PBE+D3 predicts that Sn2GeSi (P-4m2) (at 3 GPa) has a volume of 27.3 Å³/atom.

rev-vdW-DF2 gives MoVSe$_{3}$Te (P3m1) a volume of 21.5 Å³/atom.

PBE+D3(BJ) gives Si4C3Ge (P-43m) a formation energy from the elements of 0.18 eV/atom.

mBJ gives Cu$_{5}$Au$_{3}$O$_{4}$ (C2) an electron effective mass of 1.11 m₀.

MACE-MPA-0 (machine-learned potential) gives hafnium titanate (Pc) a volume of 10.9 Å³/atom.

PBE0@PBE gives MgPbS$_{2}$ (R3m) a calculated energy gap of 2.49 eV.

DFT-PBEsol gives a sheet of GaAsP2 (-0.75% uniaxial strain along a shortest lattice vector) (remark: doubtful) a conduction band minimum below the vacuum level of 5.08 eV.

DFT-PBE gives MgBaSTe (R3m) a cell parameter a of 4.390 Å, a c of 21.47 Å, a D$_{calc}$ of 4.467 g/cm^3 and an avg. NN distance r$_{NN}$ of 2.976 Å.

DFT-PBE gives tetragonal lead titanate (P4mm) (-3% axial strain in the [100] direction) a strain energy per atom of 4.743 meV per atom and a σ$_{uniaxial}$ (tensile > 0) of -3.502 GPa.

DFT-r2SCAN gives Zn$_{4}$MgO$_{5}$ (C2/m) (under biaxial strain of -1% in the (001) plane) a frequency of the lowest Γ-point optical mode (negative values denote imaginary frequencies) of 130.5 1/cm, a mean high-frequency relative permittivity of 4.319 and a mean long-wavelength refractive index of 2.078.

DFT (LDA) gives ReSTe (P$\bar{6}$m2) an electronic density of states near the Fermi level (within about 0.2 eV) of 0.849 states/eV per atom.

GFN1-xTB (tight binding) predicts that Sn$_{3}$Si$_{2}$Ge$_{5}$ (R3m) has a bulk modulus K of 63 GPa.

DFT-PBEsol predicts that NbLiO$_{2}$S (Cc) (under biaxial strain of +1.5% in the (001) plane) has a distance from niobium to the furthest atom in its first coordination sphere of 2.186 Å and a perpendicular strain ε$_{⊥}$ along the (001) normal of -1.408 %.

SevenNet-l3i5 (machine-learned potential) predicts that LaBiAl2O6 (P4/mmm) has a shear modulus (VRH average) of 110.4 GPa, a Hill-averaged Young's modulus of 280.9 GPa, a C$_{11}$ of 306.1 GPa, a C$_{12}$ of 158.1 GPa, a C$_{13}$ of 148.9 GPa and a C$_{33}$ of 323.5 GPa.

DFT-PBEsol predicts that PdCuNa$_{4}$F$_{8}$ (P$\bar{1}$) (+2.4% biaxial (001) strain at constant perpendicular cell length) has a maximum local spin moment of 0.693 Bohr magnetons, a strain energy per atom of 4.133 meV per atom and a mean in-plane stress σ$_{∥}$ (positive = tensile) of 1.999 GPa.

MACE-MPA-0 (machine-learned potential) predicts that SnSi6C4Ge3 (R3m) has a formation energy from the elements of 0.11 eV/atom.

DFT (LDA) gives Ru$_{2}$NbTa (I4/mmm) (at 7.5 gigapascals) an electronic density of states near the Fermi level (within about 0.2 eV) of 1.072 states/eV per atom and an average v$_{F}$ of 4.201 10⁵ m/s.

DFT-PBEsol predicts that Hf$_{2}$BaO$_{5}$ (C2/m) has a formation energy from the elements of -3.47 eV/atom.

DFT-r2SCAN predicts that VTiO$_{3}$ (R3c) (under biaxial strain of +1% in the (10$\bar{1}$0) plane) has a c of 14.18 Å, a D$_{calc}$ of 4.700 g/cm^3, an avg. NN distance r$_{NN}$ of 1.955 Å, a min. O–1NN distance of 1.929 Å, a distance from oxygen to the furthest atom in its first coordination sphere of 2.121 Å and a perpendicular strain ε$_{⊥}$ along the (10$\bar{1}$0) normal of -1.018 %.

DFT-r2SCAN gives AlCu$_{2}$Ag (F$\bar{4}$3m) an electronic density of states near the Fermi level (within about 0.2 eV) of 0.253 states/eV per atom and an average v$_{F}$ of 13.01 10⁵ m/s.

DFT-HSE06 predicts that a sheet of Cd2ZnCl6 has a calculated direct gap E$_{g}$,dir of 5.819 eV.

DFT-PBEsol gives ZrSi2N4 (R3m) a static k value of 30.0.

DFT-PBE gives Sn$_{2}$CuPt (Pnnm) (under biaxial strain of -1.5% in the (001) plane) an electronic density of states near the Fermi level (within about 0.2 eV) of 0.400 states/eV per atom and a strain energy per atom of 5.263 meV per atom.

GFN1-xTB (tight binding) predicts that Ga$_{4}$As$_{3}$Bi (Pmm2) (under biaxial strain of +1.5% in the (001) plane) has a volume of 27.5 Å³/atom.